[r²SCAN+rVV10 shifted to the HSE06 gap] RuNaCsCl₆ (No. 5): theoretical offset of the absorption onset above the band gap = 0.04 eV, direct-transition absorption onset at α = 10 × 10⁴ cm⁻¹ = 3.07 eV, α_direct at λ = 589 nm = 0.25 per μm, ideal solar conversion efficiency of a 0.5 micron thick PV cell without phonon-assisted absorption = 9.3 %
[DFT-r2SCAN] ZnPd₃La₄ (No. 25): Re(ε) at 633 nm = -3.5, imaginary dielectric function ε_2(633 nm) = 15
[DFT-r2SCAN] VAgCeO₅ (No. 15): electric field gradient (EFG) V_zz at silver nuclei = -11.3 ×10²¹ V/m², asymmetry parameter of the electric field gradient at Ag = 0.58, electric field gradient (EFG) V_zz at cerium nuclei = -11.3 ×10²¹ V/m², asymmetry parameter of the electric field gradient at Ce = 0.53, electric field gradient (EFG) V_zz at vanadium nuclei = -0.93 ×10²¹ V/m², asymmetry parameter of the electric field gradient at V = 0.53
[DFT-r2SCAN] Y2Ni2Au (Cmmm): bulk modulus B_0 = 100 GPa
[DFT-r2SCAN] Pd₂CoS₂ (No. 72): average Co Bader charge = 0.51 e, average Pd Bader charge = 0.24 e, average S Bader charge = -0.49 e
[r²SCAN+U shifted to the HSE06 gap] Ti₈BaO₁₆ (No. 82): theoretical offset of the absorption onset above the band gap = 0.05 eV, direct-transition absorption onset at α = 10 × 10⁴ cm⁻¹ = 1.46 eV, α_direct at λ = 589 nm = 12 per μm, ideal solar conversion efficiency of a 0.5 micron thick PV cell without phonon-assisted absorption = 29.6 %
[r²SCAN+U+rVV10] CrBiO₄ (No. 14): magnetic moment at the Cr site = 0.79 μB
[r²SCAN+rVV10] AuRhBa₄ (No. 15): plasma energy = 2.03 eV, root-mean-square Fermi velocity = 3.61 ×10⁵ m/s, figure of merit ρ_0λ = 45.3 ×10⁻¹⁶ Ω m², smallest intraband plasma frequency = 1.59 eV, maximum Drude plasma frequency = 2.30 eV, electrical resistivity times electron mean free path (ρ·λ) for transport along the best axis = 35.9 ×10⁻¹⁶ Ω m²